When a substitutional antimony impurity on a host site 2.3 Å below the stepped (321) face of molybdenum is calculated with rev-vdW-DF2, the height h of Sb above the top atoms of the bare surface is -2.32 Å, the off-site relaxation distance of antimony is 0.03 Å, the closest antimony–molybdenum contact distance is 2.74 Å, the Bader charge of the antimony atom is -0.20 e and the maximum host-atom displacement is 0.28 Å.

When the Sb_Pd defect 2.3 Å below the Pd(111) surface is calculated with rev-vdW-DF2, the height h of Sb above the top atoms of the bare surface is -2.15 Å, the off-site relaxation distance of antimony is 0.11 Å, the closest antimony–palladium contact distance is 2.75 Å, the Bader charge of the antimony atom is 0.84 e and the maximum host-atom displacement is 0.08 Å.

We ran rev-vdW-DF2 on substitutional Sb (Ru site, 4.2 Å deep) in Ru/Si-terminated RuSi(110) (CsCl prototype) and found that its height h of Sb above the top atoms of the bare surface is -4.12 Å, its off-site relaxation distance of antimony is 0.12 Å, its closest antimony–silicon contact distance is 2.69 Å, its closest antimony–ruthenium contact distance is 2.82 Å, its Bader charge of the antimony atom is 0.22 e and its maximum host-atom displacement is 0.31 Å.

When Sb in place of one Si atom 1.9 Å below the Si-terminated TaSi2(10-12) surface is calculated with rev-vdW-DF2, the height h of Sb above the top atoms of the bare surface is -1.75 Å, the off-site relaxation distance of antimony is 0.16 Å, the closest antimony–tantalum contact distance is 2.66 Å, the closest antimony–silicon contact distance is 2.68 Å, the Bader charge of the antimony atom is -0.39 e and the maximum host-atom displacement is 0.48 Å.

We ran rev-vdW-DF2 on the Sb_Ru defect 4.6 Å below the Ru(101̄0) surface and found that its height h of Sb above the top atoms of the bare surface is -4.57 Å, its off-site relaxation distance of antimony is 0.02 Å, its closest antimony–ruthenium contact distance is 2.71 Å, its Bader charge of the antimony atom is 0.47 e and its maximum host-atom displacement is 0.10 Å.